DFT results

BiPTe₂ in P3m1
functional: PBE+D3(BJ)
energy of formation: 0.01 eV per atom

marcasite FeS₂ in Pnnm
functional: DFT (r2SCAN)
remark: doubtful: it includes the strain energy of another functional's geometry
energy of formation: -0.51 eV per atom
lab value: formation enthalpy = -169.4 kJ/mol (marcasite, 298 K)

NbSiC₂ in P3̄m1
functional: rev-vdW-DF2
remark: doubtful: it includes the strain energy of another functional's geometry
energy of formation: 0.17 eV per atom

ordered InSe₀.₂₅S₀.₇₅ in P6̄m2
functional: r2SCAN+D3(BJ)
energy of formation: -0.72 eV per atom

W₄N₃ in I4/mmm
functional: DFT (PBEsol)
energy of formation: -0.10 eV per atom

Pb9Si7 in Cm
functional: LAK
remark: doubtful: it includes the strain energy of another functional's geometry
energy of formation: 0.45 eV per atom

LiCdF3 in Pm-3m
functional: DFT-LDA
energy of formation: -2.47 eV per atom

In₃B₅N₈ in P3m1
functional: SevenNet-l3i5 (machine-learned potential)
remark: doubtful: it includes the strain energy of another functional's geometry
energy of formation: 0.19 eV per atom

Co2Mg11 in I-43m
functional: LAK
remark: doubtful: it includes the strain energy of another functional's geometry
energy of formation: 0.14 eV per atom

Ir₃ZnN in Pm3̄m
functional: PET-OMat-S (machine-learned potential)
energy of formation: 0.48 eV per atom

TiTa2MoCo8 in P3m1
functional: MACE-MPA-0 (machine-learned potential)
energy of formation: -0.19 eV per atom

CdHg₂Te₃ in Imm2
functional: DFT (PBEsol)
energy of formation: -0.22 eV per atom

AsSbSe2Te in R3m
functional: PBE+D3(BJ)
energy of formation: -0.12 eV per atom

LaYNi₂O₆ in P4/mmm
functional: TPSS
remark: doubtful: it includes the strain energy of another functional's geometry
energy of formation: -2.17 eV per atom

Ba₂GaTaO₆ in P4/mmm
functional: MACE-MPA-0 (machine-learned potential)
energy of formation: -2.82 eV per atom

Hf2CAl in Imm2
functional: DFT (PBEsol)
energy of formation: -0.29 eV per atom

Pd3Ag3Sn2 in Pmm2
functional: PET-OMat-S (machine-learned potential)
energy of formation: -0.26 eV per atom

HfVO4 in Pmc21
functional: DFT (r2SCAN)
remark: doubtful: it includes the strain energy of another functional's geometry
energy of formation: -3.04 eV per atom

ordered Na₀.₅Li₀.₅TaO₃ in R32
functional: DFT (PBEsol)
energy of formation: -2.72 eV per atom

Re₂N₃F₃ in C2
functional: DFT (r2SCAN)
remark: doubtful: it includes the strain energy of another functional's geometry
energy of formation: -0.97 eV per atom

GaAlBN₃ in P3m1
functional: DFT-LDA
remark: doubtful: it includes the strain energy of another functional's geometry
energy of formation: -0.24 eV per atom

Ti₄Co₅Ni in P4/mmm
functional: DFT-LDA
remark: doubtful: it includes the strain energy of another functional's geometry
energy of formation: -0.32 eV per atom

C15 ZrNi₂
functional: PBE+rVV10L
remark: doubtful: it includes the strain energy of another functional's geometry
energy of formation: -0.43 eV per atom

CoPt₂Ni₃ in Cm
functional: DFT (PBEsol)
energy of formation: -0.03 eV per atom

ScY in R3̄m
functional: DFT (PBEsol)
energy of formation: 0.07 eV per atom

CrW₂CN₂ in Amm2
functional: DFT (r2SCAN)
energy of formation: -0.32 eV per atom

PbSiN2 in P3m1
functional: PET-MAD-S 1.6 (machine-learned potential)
remark: doubtful: it includes the strain energy of another functional's geometry
energy of formation: -0.21 eV per atom

EuAlO2Br in C2/m
functional: PBE+U
energy of formation: -3.07 eV per atom

SiGe in P63/mmc
functional: DFT (PBE)
energy of formation: 0.35 eV per atom

Hg₂ZnS₂Se in Cm
functional: PET-MAD-S 1.6 (machine-learned potential)
energy of formation: -0.47 eV per atom

HfTa₂W₄N₇ in C2/m
functional: DFT (PBEsol)
remark: doubtful: it includes the strain energy of another functional's geometry
energy of formation: -0.67 eV per atom

Co₃Pt₂Ni₃ in Pm
functional: DFT (PBE)
remark: doubtful: it includes the strain energy of another functional's geometry
energy of formation: 0.04 eV per atom